DFT results

Crystal	Space group	Case	Theory	Result
N2H8K3Al4TaF22	P1, triclinic	-	hybrid DFT (HSE06)	magnetic moment 0.00 μ_B/atom
In2Ru3La5	I213, cubic	-	DFT (r2SCAN)	D_calc 7.84 g/cm^3; cohesive energy 4.80 eV/atom; DOS at the Fermi level 0.771 per eV per atom
FeMn	P4/nmm, tetragonal	-	DFT (r2SCAN)	site magnetic moment (max.) 3.45 μB; volume magnetization μ0M 0.00 T; absolute spin polarisation at the Fermi level 0.00 %; ferromagnetic stabilization energy relative to the lowest competing magnetic order -137 meV per magnetic atom
Sr2Al2SiO7	P-421m	(201) surface	DFT (r2SCAN)	γ_surf 1.06 J/m2
Ba2CuInS4	P21/c	-	DFT (r2SCAN)	D_calc 4.66 g/cm^3; decomposition energy (negative if stable) 17 meV per atom; cohesive energy 4.31 eV/atom
NiWB	Pnma, orthorhombic	(112)-oriented surface, no spin	DFT (r2SCAN)	γ_surf 3.12 J/m2
Y2AgNiO5	P3	-	r²SCAN+U	cell volume per atom 13.4 Å³ per atom
Ge4As2S	R-3m, rhombohedral	-	r²SCAN+rVV10	heat of formation 0.07 eV/atom